Compound; System; Method; Remark; Log10 of the defect's diffusivity in cm²/s (charge +2, at 100 °C); Log10 of the defect's diffusivity in cm²/s (charge +2, at 200 °C); Log10 of the defect's diffusivity in cm²/s (charge +2, at 300 °C); Log10 of the defect's diffusivity in cm²/s (charge +2, at 400 °C)
oxygen vacancy in amorphous InGaZnO4 (cooling rate 270 K/ps); simulation cell of 168 atoms, sample ID 6; DD-PBE0 + transition-state theory with r2SCAN prefactors; "a learned potential made the glass; not checked against measurements"; -18.9; -15.1; -12.7; -11.0